Within RPBE//r²SCAN+rVV10, the reaction As2(g) → As2* (adsorption of a growth species) on bare (001) face of AlAs with the β-type centered (4×4) reconstruction (surface cell area 1.28 nm²) (remark: not checked against measurements; a bond of the slab itself opens; includes a rearrangement of the surface) is found to have an adsorption energy (negative if bound) of -0.24 eV.

the reaction AlH3* + CuI* → AlH3I* + Cu* on Al/Cu-terminated θ-CuAl2(101) was studied in harmonic transition-state theory on r²SCAN+rVV10//rev-vdW-DF2 (remark: the same calculation in rev-vdW-DF2 missed its lab check on barriers; further bonds break past the saddle), where its log10 of the forward rate constant in s⁻¹ (200 °C, per site at unit coverages) equals 10.0, its log10 of the forward rate constant in s⁻¹ (300 °C, per site at unit coverages) equals 10.4, its log10 of the forward rate constant in s⁻¹ (400 °C, per site at unit coverages) equals 10.7 and its log10 of the backward rate constant in s⁻¹ (300 °C, per site at unit coverages) equals 11.9.

Within r2SCAN, Y at the Σ19 (116) symmetric tilt grain boundary about [1-10] in bcc Mo (1 solute atom per 0.61 nm²) (remark: not checked against measurements) is found to have a free-surface segregation energy from a substitutional site in bulk Mo (negative if bound) (solute at its most stable site on either fracture surface) of -3.67 eV.

A complex of hydrogen in an interstitial position and a fluorine dopant on a sulfur site in 2H-molybdenum disulphide [P6_3/mmc, no. 194] (2H polytype, at the measured lattice, charge -1, Cs symmetry, local vibrational mode: the 2nd highest of 4) was studied in r2SCAN, where its harmonic wavenumber equals 1119 cm-1 and its harmonic wavenumber (D in place of the defect's H) equals 800 cm-1.

A Zn atom (bonded to 4 O; 2.56 Å from the defect) at an O vacancy (charge +2; the missing O was bonded to 1 Ga and 2 Zn; nearest metals Zn at 2.3 Å, Zn at 2.6 Å, Ga at 2.9 Å, Zn at 3.1 Å and Zn at 3.1 Å) in gallium zinc oxide (amorphous, 1 Ga per 2 Zn) was studied in LAK on r²SCAN geometries (remark: such values missed their lab check; a learned potential made the glass), where its quadrupole coupling C_Q of ⁶⁷Zn equals 17.8 MHz.

Within HSE06, a complex of an oxygen vacancy defect and a fluorine dopant on an oxygen site in alpha-quartz germania (lowest formation energy configuration for each q) (remark: its two charges lie on unlike sites or axes; not checked against measurements) is found to have a transition level above valence band (+1/-1) of 4.18 eV, a pressure coefficient of the transition level's height above the valence band (+1/-1) of -18 meV/GPa and a pressure coefficient of the transition level's depth below the conduction band (+1/-1) of 74 meV/GPa.

Within PBEsol, perovskite-phase BaZrO3 with 1 zinc substituted for zirconium and 1 oxygen vacancy for every 8 formula units (lowest-energy configuration found, zero stress, space group Cm, pseudocubic axes with a ≤ b ≤ c) (remark: not checked against measurements; includes local shifts around the defects) is found to have a mean polar displacement of Zr along a of 0.004 Å, a mean polar displacement of Zr along b of 0.004 Å and a mean polar displacement of Zr along c of 0.049 Å.

A surface Al atom (bonded to 9 Al, and to B of the adsorbate; 0.1 Å above the adsorbate-free surface's top heavy atom) beside the adsorbed product of the step BH3 → BH2* + H* on bare (111)-oriented aluminum surface (adsorbed at an areal density of 0.91/nm²) was studied in RPBE ΔSCF on r²SCAN+rVV10 geometries (remark: its lab check passed, but had no case like this; the product may have lower forms), where its core-level Al 2p3/2 binding energy (from the Fermi level, calibrated to one measured line) equals 72.50 eV and its core-level Al 2p3/2 binding-energy shift (relative to the substrate's own line) equals -0.15 eV.